First-principles data

rhodium orthovanadate in Cmcm, No. 63 by r2SCAN => net magnetic moment 0.00 μB/atom
B2 Ba2 Mg1 O6 in R-3m, No. 166 by HSE06 => net magnetic moment 0.00 μB/atom
LuZr2N in P3m1 by r2SCAN+rVV10 => net magnetic moment 0.07 μB/atom
calcium zirconium hexafluoride in P-1, No. 2 by r2SCAN => net magnetic moment 0.00 μB/atom
Ba3 Ge4 O26 Ta6 in P-62m, No. 189 by r2SCAN => net magnetic moment 0.00 μB/atom
intermetallic HgTl3Bi in Imm2, No. 44 by r2SCAN+rVV10 => net magnetic moment 0.00 μB/atom
wurtzite boron nitride by r2SCAN => net magnetic moment 0.00 μB/atom
Cl2 Hg2 Se1 in I-4m2, No. 119 by r2SCAN+rVV10 => net magnetic moment 0.00 μB/atom
AgAlTe2 in I-42d by PBE0 => net magnetic moment 0.00 μB/atom
barium magnesium hydride Ba2MgH6 in P-3m1, No. 164 by r2SCAN+rVV10 => net magnetic moment 0.00 μB/atom
cesium indium bromide CsInBr3 in Fm-3m, No. 225 by r2SCAN+rVV10 => net magnetic moment 0.00 μB/atom
Ba1 Ga1 O1 Sb1 in P63mc, No. 186 by r2SCAN => net magnetic moment 0.00 μB/atom